Calculated properties

Formula; Symmetry; Theory; Average volume per atom [Å3/atom]
V₃O₄F₂; Pc; r²SCAN+U; 10.6